pristine W(110) compared with an amorphous Si3N4 surface carrying 4.3 NH2 and 4.3 NH groups per nm², initial uptake of HfCl4 after the inhibitor bis(dimethylamino)dimethylsilane (100 Pa; a layer with a one-molecule gap in each cell wherever it stays), precursor gas at 10 Pa
functional: transition-state theory on optB88-vdW//r²SCAN+rVV10 (no better than guessing on published processes)
remark: r2SCAN+rVV10 missed its lab check on sticking probabilities; first steps on ideal surfaces, not a film's selectivity; one patch of a glass that a learned potential made; the slab has a lower form; this approach missed its lab check on selectivity; uptake on Si3N4 may be too high; uptake on W(110) may be too high
orders of magnitude by which uptake on W(110) is faster than on Si3N4 at 150 °C: 0.0
orders of magnitude by which uptake on W(110) is faster than on Si3N4 at 250 °C: 0.0
orders of magnitude by which uptake on W(110) is faster than on Si3N4 at 350 °C: 0.0

Si(110), with one F on each top Si atom, etch step (*Si)SiF3 + F(g) → *Si• + SiF4(g) (F• breaking the last Si-Si back bond; once the site has reacted with 2 F2), 1.25 nm² cell
functional: HSE06-D3(BJ)//r²SCAN+rVV10
remark: this method missed its lab check on barriers; no saddle was found; semilocal DFT tends to lower or remove radicals' barriers
overall barrier including desorption (largest rise from any state to a later one): 0.26 eV

substitutional Ru on the Ti site in amorphous Ti47N33O20, unweighted average over sites
functional: r²SCAN
remark: not checked against measurements; a learned potential made the glass
substitutional defect formation energy (bulk Ru and bulk Ti reservoirs): 3.16 eV

am-InGaZnO4, O atom (bonded to 1 In, 1 Ga and 2 Zn; 3.64 Å from the defect) at an O vacancy holding one H (charge +1; as H on metal; the missing O was bonded to 1 In, 1 Ga and 2 Zn; nearest metals Ga at 2.0 Å, Zn at 2.2 Å, Zn at 2.4 Å, In at 3.0 Å and Ga at 3.1 Å)
functional: r²SCAN
remark: such values missed their lab check; a learned potential made the glass
oxygen-17 quadrupolar coupling C_Q: 3.13 MHz
asymmetry parameter η of the electric field gradient tensor: 0.11

Mg and Ti co-doped wurtzite GaN (25% and 25% of cation sites, respectively), fully relaxed, single Ga24Mg12Ti12N48 SQS, single domain
functional: HSE
remark: not checked against measurements
piezoelectric coefficient e33: 1.28 C/m²
piezoelectric coefficient e31: -0.39 C/m²
piezoelectric coefficient e15: -0.18 C/m²
piezoelectric stress constant e31,f of a clamped thin film: -0.97 C/m²

hydrogenated amorphous silicon carbonitride (SiCN:H) with 21% H (modelled as Si46N32C26H28), one HCl molecule, at one cell's lowest site, centred 2.33 Å from the nearest atom of the undisturbed glass, closest contact H to H 1.31 Å
functional: rev-vdW-DF2 on r²SCAN+rVV10 geometries
remark: not checked against measurements; the glass is a bond-switching model; for the intact gas, which may also react with the glass
energy of solution from the gas phase (negative if energetically favourable): -0.18 eV

clean (100) surface of TiN, reaction MoO2Cl* → MoO2* + Cl* (further dissociation; following MoO2Cl2 → MoO2Cl* + Cl*; the grafted Mo is bonded to one N and one Ti of the surface), surface supercell of 1.16 nm²
functional: transition-state theory on RPBE//r²SCAN+rVV10
remark: not checked against measurements; other bonds change too
log₁₀ of the first-order rate constant for barrier crossing at 100 °C, in s⁻¹: -2.9
log₁₀ of the first-order rate constant for barrier crossing at 200 °C, in s⁻¹: 0.5
log₁₀ of the first-order rate constant for barrier crossing at 300 °C, in s⁻¹: 2.7
log₁₀ of the first-order rate constant for barrier crossing at 400 °C, in s⁻¹: 4.2

(21-31) twin boundary in hcp Ru with Ti solute, A = 0.93 nm² per solute
functional: GGA-PBEsol
remark: only its sign in r2SCAN was checked against measurements
Rice-Wang embrittlement energy per solute atom, signed negative for embrittlers and positive for cohesion enhancers, solute at its lowest-energy site on either fracture surface: -0.54 eV

quartz (O2Si) [P3_221, trigonal], Zr at the Si position
functional: r²SCAN
nearest-neighbour Zr–O distance, charge state +1: 1.90 Å
off-center displacement of Zr (charge state +1): 1.24 Å
nearest-neighbour Zr–O distance, charge state 0: 1.95 Å
off-center displacement of Zr (charge state 0): 0.20 Å
nearest-neighbour Zr–O distance, charge state -2: 1.94 Å
off-center displacement of Zr (charge state -2): 0.55 Å

the transition state of the gas-phase reaction MoOCl4 + Si(OH)(CH3)(OSiH3)2 → MoO(OSi(CH3)(OSiH3)2)Cl3 + HCl, singlet path; second reactant: a molecular model of a silanol beside a methyl; surface modeled: a low-k organosilicate
functional: ωB97X-D3(BJ)
forming H–Cl bond length: 1.54 Å
Mayer bond order of the developing hydrogen–chlorine bond: 0.54

gas-phase dissociation SiCpH2 → SiH2 + Cp
functional: ωB97M-V//ωB97X-D3(BJ)
remark: not checked against measurements
energy required to break the bond at T = 0 K: 1.89 eV

OH⁻ formation from gaseous CoO(OH) by electron-induced ion-pair dissociation, leaving CoO⁺
functional: r²SCAN-D4//ωB97X-D3(BJ)
remark: not checked against measurements
thermochemical threshold at 0 K: 11.08 eV